scalar-relativistic ωB97M-V gives a single gas-phase pair of neutral P and Au atoms (lowest electronic state found, classical scattering, repulsive part of the potential, vs. center-of-mass energy) (remark: not checked against measurements) a MTCS at 100 eV of 4.03 Å², a MTCS at 300 eV of 2.57 Å², a MTCS at 1000 eV of 1.37 Å² and a MTCS at 3000 eV of 0.697 Å².
ωB97M-V//ωB97X-D3(BJ) predicts that the gas-phase abstraction Al(CH3)2Cl + CH3 → Al(CH3)2 + CH3Cl (remark: this method missed its lab check on activation energies; the saddle lies below the separated products) has an enthalpy of activation at 298 K (doublet pathway, from separated reactants) of 159.3 kJ mol⁻¹.
HSE06 ΔSCF on r2SCAN+rVV10 geometries gives a Si atom (in C3H11HfO3Si; bonded to O and 3 C) of the adsorbed product of the step Hf-O-H* + SiMe3(NMe2) → Hf-O-SiMe3* + HNMe2 (earlier: HfCl4 binds at O-H and loses Cl as HCl, then H2O replaces the grafted group's Cl with OH, releasing HCl (three times)) on SiO2(101) (α-cristobalite, single SiOH: 4.9 nm⁻²) (surface concentration Γ = 0.61 nm⁻²) (remark: its lab check passed, but had no case like this; the product may have lower forms) a BE(Si 2p3/2) relative to E_vac of the surface prior to adsorption (single-line experimental calibration) of 106.14 eV and a Si 2p3/2 core-level shift with respect to the substrate line of -2.55 eV.
optB86b-vdW on r2SCAN geometries predicts that Si migration by the vacancy mechanism in Ti2AlC [P63/mmc] (on Al's site, paired with a vacancy of Al) (remark: the same calculation in r2SCAN missed its lab check; diffusion in real samples may be far faster) has an equilibrium-vacancy diffusion activation energy with μ_Al set to bulk Al of 3.75 eV.
optB88-vdW//r2SCAN+rVV10 gives the reaction [C4H12NSi]* + Mo(CO)6 → [C4H12NSi]Mo(CO)5* + CO at a full inhibitor layer of bis(dimethylamino)dimethylsilane (bound by SiMe2(NMe2)2 + H* → SiC4H12N* + C2H7N; 1.8 per nm²) on a-Al2O3 (7.2 OH/nm²) (slab cell with a surface area of 1.11 nm²) (remark: not checked against measurements; one patch of a glass that a learned potential made; the slab has a lower form) a reaction energy with the products still adsorbed, referenced to the separated reactants of 0.23 eV and a reaction energy from the separated reactants to the separated products of 0.49 eV.
transition-state theory on ωB97M-V//r2SCAN+rVV10 predicts that the reaction H2(g) + CH3* → H* + CH4(g) (exchange with a surface group; the molecule's H atom bonds to the surface group's C atom, and the rest of the molecule stays on the surface) at a surface Ga atom on otherwise bare GaN(11-20) (co-adsorbed H on an adjacent N, slab supercell with 1.14 nm² surface area per side) (remark: not checked against measurements) has a base-10 logarithm of the per-site rate (s⁻¹, per free site) of barrier crossing from the gas at 1 Torr and 700 °C of -3.8, a base-10 logarithm of the per-site rate (s⁻¹, per free site) of barrier crossing from the gas at 1 Torr and 900 °C of -2.6 and a base-10 logarithm of the per-site rate (s⁻¹, per free site) of barrier crossing from the gas at 1 Torr and 1100 °C of -1.7.
LAK on r2SCAN geometries gives an In atom (bonded to 5 O at 2.08 to 2.17 Å) in InGaZnO4 (amorphous, low density, 5.53 g/cm³) (pristine, quenched model 6) (remark: such values missed their lab check, which had only other elements; a learned potential made the glass; the sign means little, as η is near 1) a nuclear quadrupole interaction constant C_Q(¹¹⁵In) of 128 MHz.
rev-vdW-DF2 predicts that the reaction Rh(acac)(cod)* + O* → Rh(cyclo[CCH2CH2CHCHCH2CH2CH])(acac)* + OH* on Rh(211) (acac: acetylacetonate, cod: 1,5-cyclooctadiene) (remark: this method puts whole depositions too far uphill) has a reaction energy for separately adsorbed reactants and products of -1.12 eV.
HSE06 on r2SCAN geometries predicts that an O atom (neighbours Zn at 1.90 Å (which has 4 O), Zn at 1.95 Å (4 O), Zn at 2.13 Å (4 O), In at 2.15 Å (6 O); 2.44 Å from the defect) at interstitial H (charge -1; as H on metal; nearest metals Zn at 1.7 Å, Zn at 1.7 Å, Zn at 2.6 Å, Zn at 2.6 Å and Zn at 2.7 Å) in a-In-Zn-O (cation ratio In:Zn = 1:3) (remark: such values missed their lab check; a learned potential made the glass; usually not the lowest form at this charge) has a ¹⁷O quadrupolar coupling constant C_Q of -1.06 MHz and a quadrupole asymmetry parameter η of 0.54.
r2SCAN ΔSCF on r2SCAN+rVV10 geometries predicts that an N atom (in C2H6N; bonded to 2 C, and to 2 Hf of the surface) of the adsorbed product of the step SiMe3(NMe2) → SiMe3* + NMe2* on bare monoclinic-phase HfO2 (-111) substrate (surface concentration Γ = 0.76 nm⁻²) (remark: not checked against measurements; the product may have lower forms) has a N 1s core-level shift relative to N bonded to 2 C and one Si in gas-phase SiMe3(NMe2) of -0.86 eV, an initial-state component of the N 1s chemical shift with respect to N with one Si and 2 C neighbours in N,N-dimethyltrimethylsilylamine vapour of 0.90 eV and a N 1s XPS shift, final-state part (ref. N bonded to 2 C and 1 Si in SiMe3(NMe2) gas) of -1.76 eV.
r2SCAN on r2SCAN+rVV10 geometries gives an O atom (bonded to C, and to Cu of the surface) of intact adsorbed EtCOOH on adsorbate-free Cu(111) (surface concentration Γ = 1.14 nm⁻²) a Q_Bader of O (ground state) of -1.22 e, a Bader atomic charge q(O) in the core-hole final state, hole charge counted of -0.75 e and a number of electrons gained by the adsorbate on core-hole formation from Bader analysis, which overestimates the charge transfer of 0.58.
r2SCAN+rVV10 gives Sc-doped monoclinic Hf0.5Zr0.5O2 (P21/c) with Sc on 12.5% of cation sites and charge-compensating vacancies on 3.12% of O sites (-2% biaxial strain relative to the polar phase's (001) plane, lowest-energy orientation for this phase, one Hf14Zr14Sc4O62 SQS cell) (remark: not checked against measurements) a minimum pseudocubic lattice parameter of 4.943 angstrom, a second-longest pseudocubic lattice parameter of 5.111 angstrom and a largest of the three pseudocubic cell lengths of 5.362 angstrom.
PBE0-D3(BJ)/SMD//B3LYP-D4 gives the reaction of S(O)2(OH)(OOH) with Si2H6 in water to give H2SO4 and SiH3(OSiH3) (pure water as a continuum only, non-dissociated solutes at 1 mol/L) (remark: checked against only a few measurements) a Gibbs free energy of reaction at 25 °C of -497.6 kJ mol⁻¹.
ωB97X-D3(BJ) predicts that gaseous NiF(acac) (name: (acetylacetonato)fluoronickel) has a charge on the Ni atom from Hirshfeld population analysis (HPA) of 0.48 e, a charge on the F atom from Hirshfeld population analysis (HPA) of -0.35 e, a net Hirshfeld charge on the acetylacetonato ligand of -0.13 e, a Hirshfeld ρs(Ni) of 1.70, a Hirshfeld ρs(F) of 0.13 and a Hirshfeld spin population on the acetylacetonato ligand of 0.17.
HSE06 hybrid DFT predicts that C on O's site next to N on O's site in β-Ga2O3 [C2/m] (charge 0, spin 1/2, on the O site with 3 Ga at a mean 1.87 Å and the O site with 3 Ga at a mean 1.87 Å, about Cs symmetry, nucleus: Ga with 3 O at 1.83 to 1.86 Å and 1 C at 2.05 Å, 2.05 Å from the atom with the most spin, mean of 2 alike) (remark: this charge is never the stable one; the isotropic part lacks core polarization) has a ⁶⁹Ga principal hyperfine coupling constant (smallest in magnitude) of 374 MHz, a ⁶⁹Ga principal hyperfine coupling constant (second largest in magnitude) of 375 MHz and a ⁶⁹Ga A-tensor eigenvalue of largest magnitude of 479 MHz.
binary-encounter-Bethe (BEB) theory on Hartree-Fock orbitals with an ωB97M-V threshold gives gaseous IrHF2 (name: difluorohydridoiridium) (remark: not checked against measurements; Hartree-Fock's electronic state may differ from DFT's) a peak total electron-impact ionisation cross-section of 6.97 Å² and a position of the maximum in the electron ionisation cross-section of 100 eV.